Simulation summary

We ran DFT (r2SCAN) on Cd1 Cu2 S2 Se2 Sn1 [Fmm2] and found that its unit-cell edge length a is 8.077 Å, its cell length b is 8.079 Å and its lattice constant c is 11.19 Å.
We ran hybrid DFT (HSE06) on Sn substituting for Ga in La2Ni3Ga2 [P21/m] (1 in 8) (remark: doubtful: it includes the strain energy of another functional's geometry) and found that its substitutional energy is 0.09 eV.